First-principles data

## tetragonal SrTiO3 (I4/mcm), vacancy of Ti next to interstitial H, charge -3, C1 but nearly Cs symmetry, atom: the defect's H, with 1 O as neighbours
r2SCAN results
remark: the perfect host has unstable modes in r2SCAN
distance H···O (to the nearest acceptor that the O-H faces): 2.17 Å
distance O···O (to the nearest acceptor that the O-H faces): 2.87 Å
angle O-H···O (to the nearest acceptor that the O-H faces): 128 degrees